Within scalar-relativistic Hartree-Fock, the F–Mo pair (neutral atoms, isolated) (lowest state found, impact parameter b = 0, vs. E_cm) (remark: not checked against measurements) is found to have a closest-approach distance at 1000 eV of 0.4559 Å and a closest-approach distance at 3000 eV of 0.2978 Å.
Interstitial He at the I3 (T2) stacking fault on (0001) in Si (elemental silicon) (space group P6_3/mmc, No. 194) (net charge 0, measured from its minimum-energy position in the bulk) was studied in r2SCAN (VASP) (remark: not checked against measurements), where its segregation energy at a site with 6 silicon neighbours, 0.0 Å from the fault centre equals -0.003 eV, its segregation energy at a site with 4 silicon neighbours, 2.8 Å from the fault centre equals 0.356 eV and its segregation energy at a site with 6 silicon neighbours, 15.8 Å from the fault centre equals 0.000 eV.
An O atom (bonded to C and Al, and to Si of the surface) of intact adsorbed AlMe2(OiPr) on pristine CoSi2(111) terminated by a complete Si–Co–Si triple layer (0.91 nm⁻² coverage) was studied in r2SCAN on r2SCAN+rVV10 geometries (remark: at best metastable, as a reacted form is lower), where its Bader charge on O in the ground state equals -1.47 e, its QTAIM charge of O in the presence of the core hole, including the hole's charge equals -0.90 e and its gain in QTAIM electron population of the adsorbate due to the core hole (exaggerates the charge transfer) equals 0.37.
polar orthorhombic (Pca21) HfO2 with Zr on 75% of the cation sites (no applied stress, Zr24Hf8O64 quasirandom supercell (one configuration), homogeneous reversal via polar-spacer layer interchange) was studied in DFT-PBEsol (remark: the same calculation in r2SCAN+rVV10 missed its lab check; another path to the same state is lower; real films switch at far lower fields), where its intrinsic switching field from the maximum slope of the energy path, forward equals 16.9 MV/cm and its theoretical intrinsic coercivity from the steepest slope of the polarization-reversal path, backward equals 16.8 MV/cm.